1. Si, chlorine on a lattice site, total magnetic moment 1 μB for q = +2 and 0 μB for q = +1: HISS (remark: the spin is unsure; may be a broken-symmetry spin state; this method missed its lab check) transition level above valence band (+2/+1) 0.27 eV, transition level below conduction band (+2/+1) 1.15 eV
2. non-ferroelectric orthorhombic Hf<sub>0.5</sub>Zr<sub>0.5</sub>O<sub>2</sub> with Pbcn symmetry, polar-phase (001) in-plane lattice, ε<sub>∥</sub> = -3%, this phase in its lowest-energy epitaxial orientation, single quasirandom Hf<sub>16</sub>Zr<sub>16</sub>O<sub>64</sub> supercell: GGA-PBEsol (remark: not checked against measurements) calculated band gap 4.55 eV
3. hydrogen interstitial defect in amorphous In-Ga-Zn oxide of metal composition In:Ga:Zn = 1:4:1, Fermi level at the conduction band edge, relative to ½H<sub>2</sub>: r²SCAN (remark: a learned potential made the glass; not checked against measurements) standard deviation over sites of the formation energy (charge +1) 0.25 eV, standard deviation over sites of the formation energy (charge -1, counting only the hydride at -1) 0.40 eV
4. the gas-phase dissociation MeNO2⁺ → CH2NO2⁺ (rearranged) + H, parent molecule: nitromethane: ωB97M-V//ωB97X-D3(BJ) (remark: not checked against measurements) dissociation energy at 0 K 2.40 eV
5. surface reaction WOF<sub>4</sub>* + H* → WOF<sub>3</sub>* + HF* on the Si-terminated (112) surface of tetragonal WSi<sub>2</sub>: harmonic transition-state theory on rev-vdW-DF2 (remark: this method missed its lab check on barriers) log10 of the forward rate constant in s⁻¹ (200 °C, per site at unit coverages) -2.8, log10 of the forward rate constant in s⁻¹ (300 °C, per site at unit coverages) -0.1, log10 of the forward rate constant in s⁻¹ (400 °C, per site at unit coverages) 1.8, log10 of the backward rate constant in s⁻¹ (300 °C, per site at unit coverages) -3.1
6. [PtCl3(OH)]²⁻ anion in water, square planar, singlet: B3LYP-D4/C-PCM with no outer waters O-H bond length of the most positive H 0.970 Å, zero-point energy 42.5 kJ/mol, coordination number of Pt 4
7. m-HfO<sub>2</sub>, silver interstitial, total magnetic moment 1 μB for q = +2 and 0 μB for q = +1: r²SCAN (remark: one vibration describes it poorly; from an extrapolated curve; such values missed their lab check) Huang Rhys factor (charge +2, from the geometry of charge +1) 77
8. titanium at the coincidence-lattice interface of ruthenium (0001) with the nitrogen-terminated (111) face of TiN, one solute per 1.01 nm² of interface, lattice-matched at 16:13 surface cells with a 13.9° twist, mismatch strain of 0.3% and 0.3% taken up by TiN: RPBE (remark: not checked against measurements; an idealized interface, with no sites tried inside the TiN) segregation energy from a substitutional site in bulk Ru (negative if bound) (most stable site) -2.07 eV
9. the gas-phase dissociative ionization e⁻ + acnac → CH3C(O)CHC(CH3)N + CH3⁺ + 2 e⁻, parent molecule: the neutral radical of the 4-methylamino-3-penten-2-onato ligand: PBE0-D3(BJ)//ωB97X-D3(BJ) (remark: not checked against measurements) thermochemical threshold energy at 0 K 13.02 eV
10. P in place of one Al atom 4.0 Å below the Al-terminated Al3Ta(110) surface: rev-vdW-DF2 (remark: this method missed its lab check on pure metals) substitution energy (P taken from gaseous PH3 minus 3/2 H2, Al returned to solid Al) 0.11 eV
11. clean (110) surface of tungsten, reaction Hf(NMe2)4 → C8H23HfN4* + H* (by C-H scission; Hf(NMe2)4 = tetrakis(dimethylamido)hafnium) at a full inhibitor layer of C6H6 (bound by C6H6 → C6H5* + ½ H2; 2.7 per nm²), less one molecule per cell,, 1.48 nm² supercell: r²SCAN+rVV10 (remark: not checked against measurements) transition-state energy (relative to the separated reactants) -0.69 eV, activation barrier (from the adsorbed state) 0.63 eV, shift of the transition-state energy by the inhibitor (inhibited less uninhibited surface, each at its best site) 2.93 eV, reaction energy (from the separated reactants to the adsorbed products) -1.97 eV
12. 2H-WS<sub>2</sub>, complex formed by a sulfur vacancy defect and a nitrogen dopant on a sulfur site, 2H polytype, at the measured lattice, charge +1, atom: W with 1 N at 1.94 Å and 4 S at 2.37 to 2.38 Å, 1.9 Å from the defect: r²SCAN ΔSCF (remark: such values missed their lab check, which had only other elements; less sure, as charge may have moved towards the hole) core-level W 4f binding-energy shift (relative to the perfect crystal) 0.61 eV, final-state (screening) part of the W 4f shift (relative to the perfect crystal) -0.12 eV
13. ZnGaInO<sub>4</sub> (No. 10), complex formed by the hydrogen interstitial and the fluorine interstitial, ordered cation arrangement, net magnetization 1 μB (q = +1), 0 μB (q = 0): r²SCAN + one-dimensional multiphonon theory with HSE06 coupling (remark: the same atoms are lower as another defect; one charge would lose its carrier to a band; the carrier changes its orbital on the way; from an extrapolated curve; other routes probably dominate; such values missed their lab check badly, and real capture can be far faster) direct multiphonon capture cross-section at 300 K (hole capture at charge 0) 4.6e-22 cm²
14. OH-terminated amorphous SiO<sub>2</sub> (4.1 OH nm⁻²), Mo(CO)6 adsorbed on a full inhibitor layer of trimethoxy(phenyl)silane (bound by SiPh(OMe)3 + H* → SiC8H11O2* + CH4O; 2.1 per nm²), less one molecule per cell,, A = 1.45 nm², P = 10 Pa: transition-state theory on HSE06-D3(BJ)//r²SCAN+rVV10 (remark: not checked against measurements; one patch of a glass that a learned potential made; the reference layer relaxed to a lower form; the slab has a lower form; with estimated vibrations) log10 of the equilibrium fractional coverage by the intact molecule, ignoring reactions (250 °C) -4.8
15. second TS of Si-N bond scission by the H<sub>2</sub>F<sub>3</sub>⁻ ion in aqueous solution (SiF<sub>3</sub>-NHSiH<sub>3</sub> cluster model of silicon nitride), 3 further explicit waters, etchant at 1 mol/L, associative path; at this point: H transfer: ωB97M-V/SMD//B3LYP-D4 Si-N Wiberg bond order (bond to the leaving group) 0.61, intrinsic atomic orbital charge on the central Si 2.04 e, intrinsic atomic orbital charge on the leaving N -1.07 e
16. AlPt (No. 198), stoichiometric composition: r²SCAN + transition-state theory with r²SCAN vibrations (remark: this method missed its lab check on diffusion in compounds; a lower path may exist) Arrhenius activation energy at 300 °C of the net-transport (not tracer) diffusivity of Pt 3.96 eV, log10 of the net-transport (not tracer) diffusivity of Pt in cm²/s at 100 °C -53.3, log10 of the net-transport (not tracer) diffusivity of Pt in cm²/s at 300 °C -34.6, log10 of the net-transport (not tracer) diffusivity of Pt in cm²/s at 400 °C -29.5, prefactor of the net-transport (not tracer) diffusivity of Pt 1 cm²/s, activation volume of the net-transport (not tracer) diffusivity of Pt 1.01 atomic volumes
17. unimolecular decomposition of IrH<sub>2</sub>Cl<sub>2</sub>(g) to IrH<sub>2</sub>Cl(g) and Cl(g): PBE0-D3(BJ)//ωB97X-D3(BJ) (remark: not checked against measurements) bond dissociation energy at 0 K 3.52 eV
18. gaseous GeH(NMe2), name: (dimethylamido)hydridogermanium: ωB97M-V//ωB97X-D3(BJ) Ge 4p share of the orbital emptied by vertical ionization 50 %, Ge 4s share of the orbital emptied by vertical ionization 22 %, H 1s share of the orbital emptied by vertical ionization 19 %, root-mean-square radius of the orbital emptied by vertical ionization 1.7 Å
19. vapor-phase elimination of atomic O from Nb(O)H2 to give NbH2: r²SCAN-D4//ωB97X-D3(BJ) (remark: not checked against measurements) bond dissociation energy at 0 K 7.83 eV
20. a-InZnO (In:Zn = 1:5), O atom (bonded to 1 In and 3 Zn; to 1 In and 4 Zn without the defect; 1.92 Å from the defect) at an O vacancy (charge +2; the missing O was bonded to 4 Zn; nearest metals Zn at 1.9 Å, Zn at 2.0 Å, Zn at 2.1 Å, Zn at 2.5 Å and Zn at 2.9 Å): r²SCAN (remark: such values missed their lab check; a learned potential made the glass; the sign means little, as η is near 1) quadrupole coupling C_Q of ¹⁷O -1.66 MHz, field-gradient asymmetry η 0.93
21. Ru(0001) with 1 ML of H in fcc sites, C atom (in C4H9O; bonded to 3 H and C) of reacted butanal (turned into C4H9O (with H from the slab, on Ru)), areal coverage of 0.99 per square nanometer: r²SCAN ΔSCF on r²SCAN+rVV10 geometries (remark: not checked against measurements; other products may be lower; the hole is probably overscreened in this small cell) core-level C 1s binding-energy shift (relative to C bonded to 3 H and C in gaseous butanal, after adding the adsorbate-free surface's work function) -1.07 eV, final-state (screening) part of the C 1s shift (relative to C bonded to 3 H and C in gaseous butanal, after adding the adsorbate-free surface's work function) -1.42 eV
22. an O vacancy with added 2 H near the interface of amorphous HfO2 on amorphous InGaZnO4, 0.0 Å into the amorphous HfO2 from interface 1: HSE (remark: one site in one model; includes a wider rearrangement of the stack; a lower structure may be missing; the passivant doesn't stay bonded at the defect; its depth differs with its charge; not checked against measurements) binding energy (positive if bound) relative to 2 separate atoms of interstitial H 5.6 Å into the amorphous HfO2 (Fermi level at the VBM of amorphous InGaZnO4) -0.25 eV, binding energy (positive if bound) relative to 2 separate atoms of interstitial H 5.6 Å into the amorphous HfO2 (Fermi level at mid-gap of amorphous InGaZnO4) -0.25 eV, binding energy (positive if bound) relative to 2 separate atoms of interstitial H 5.6 Å into the amorphous HfO2 (Fermi level at the CBM of amorphous InGaZnO4) -0.25 eV
23. C2H2 adsorbed on Si-terminated IrSi(011) (axes b < a < c): rev-vdW-DF2 (remark: this method missed its lab check) adsorption energy (negative if bound) -2.25 eV, formation energy (against CH4(g) and H2(g)) 2.26 eV
24. the second transition state in the aqueous cleavage of the Si-O bond of Si(CH3)-O at a corner of the cage Si4O6, whose other corners bear H (a cluster model of a low-k organosilicate) by HF, 3 further explicit waters, etchant at 1 mol/L, associative path; at this point: Si-O breaks and 2 H transfers: ωB97M-V/SMD//B3LYP-D4 Si-O Wiberg bond order (bond to the leaving group) 0.39, intrinsic atomic orbital charge on the central Si 1.80 e, intrinsic atomic orbital charge on the leaving O -1.01 e